Q: What does ωB97X-D3(BJ) give for gaseous PdCl2⁻ (doublet, anion of: palladium dichloride)?
A: The Pd-Cl distance (center to ligand) is 2.338 Å and the Cl-Pd-Cl angle is 180 degrees.